With HISS, we obtain for H_i in a-In-W-O (In:W = 14:1) (N = 156 atoms, sample 6, E$_F$ − E$_{CBM}$ = 0, with respect to ½H$_2$) (remark: a learned potential made the glass; the activation energy is too high, to judge by measurements on In-Ga-Zn oxides) a sum of the lowest formation energy and the long-range migration barrier, charge +1 of 0.28 eV.

With DFT-r2SCAN, we obtain for interstitial H in amorphous Sn-Zn oxide (Sn:Zn = 1:1) (mean over samples, Fermi level at the conduction band minimum, against ½H2) (remark: a learned potential made the glass; the activation energy is too high, to judge by measurements on In-Ga-Zn oxides) a sum of the lowest formation energy and the long-range migration barrier, charge +1 of -0.18 eV.

Calculations on interstitial H in amorphous In-Mg oxide (In:Mg = 5:1) (145-atom sample no. 6, Fermi level at the conduction band minimum, against ½H2) with HSE06 (relaxed in HSE06) (remark: a learned potential made the glass; the activation energy is too high, to judge by measurements on In-Ga-Zn oxides) yield a sum of the lowest formation energy and the long-range migration barrier, charge +1 of -0.12 eV.

With DD-PBE0, we obtain for interstitial H in amorphous In-W-Zn oxide (In:W:Zn = 3:1:2) (155-atom sample no. 2, Fermi level at the conduction band minimum, against ½H2) (remark: a learned potential made the glass; the activation energy is too high, to judge by measurements on In-Ga-Zn oxides) a sum of the lowest formation energy and the long-range migration barrier, charge +1 of 0.96 eV.

With DFT-HSE06, we obtain for hydrogen interstitial defect in amorphous In-Ga-Zn oxide of metal composition In:Ga:Zn = 2:1:2 (N = 161 atoms, sample 2, E$_F$ − E$_{CBM}$ = 0, with respect to ½H$_2$) (remark: a learned potential made the glass; the activation energy is too high, to judge by measurements) a sum of the lowest formation energy and the long-range migration barrier, charge +1 of 0.17 eV.

With HISS, we obtain for interstitial H in amorphous In-Ge oxide (In:Ge = 5:1) (155-atom sample no. 4, Fermi level at the conduction band minimum, against ½H2) (remark: a learned potential made the glass; the activation energy is too high, to judge by measurements on In-Ga-Zn oxides) a sum of the lowest formation energy and the long-range migration barrier, charge +1 of 0.16 eV.

With DFT-r2SCAN, we obtain for interstitial H in amorphous SnO2 (156-atom sample no. 4, Fermi level at the conduction band minimum, against ½H2) (remark: a learned potential made the glass; the activation energy is too high, to judge by measurements on In-Ga-Zn oxides) a sum of the lowest formation energy and the long-range migration barrier, charge +1 of -0.77 eV.

Calculations on hydrogen interstitial defect in amorphous In-Ga-Zn oxide of metal composition In:Ga:Zn = 5:1:6 (N = 162 atoms, sample 1, E$_F$ − E$_{CBM}$ = 0, with respect to ½H$_2$) with DFT-r2SCAN (remark: a learned potential made the glass; the activation energy is too high, to judge by measurements) yield a sum of the lowest formation energy and the long-range migration barrier, charge +1 of -0.30 eV.

Calculations on H_i in a-In-Ti-O (In:Ti = 5:1) (N = 155 atoms, sample 3, E$_F$ − E$_{CBM}$ = 0, with respect to ½H$_2$) with HSE06 (relaxed in HSE06) (remark: a learned potential made the glass; the activation energy is too high, to judge by measurements on In-Ga-Zn oxides) yield a sum of the lowest formation energy and the long-range migration barrier, charge +1 of 0.33 eV.

Calculations on interstitial H in amorphous InGaZnO4 of low density (5.53 g/cm³) (168-atom sample no. 1, Fermi level at the conduction band minimum, against ½H2) with DFT-HSE06 (remark: a learned potential made the glass; the activation energy is too high, to judge by measurements) yield a sum of the lowest formation energy and the long-range migration barrier, charge +1 of 0.32 eV.

Calculations on H_i in a-In-Si-O (In:Si = 5:1) (N = 155 atoms, sample 3, E$_F$ − E$_{CBM}$ = 0, with respect to ½H$_2$) with DFT-HSE06 (remark: a learned potential made the glass; the activation energy is too high, to judge by measurements on In-Ga-Zn oxides) yield a sum of the lowest formation energy and the long-range migration barrier, charge +1 of 0.15 eV.

Calculations on interstitial H in amorphous In-W oxide (In:W = 5:1) (165-atom sample no. 4, Fermi level at the conduction band minimum, against ½H2) with DD-PBE0 (remark: a learned potential made the glass; the activation energy is too high, to judge by measurements on In-Ga-Zn oxides) yield a sum of the lowest formation energy and the long-range migration barrier, charge +1 of 0.70 eV.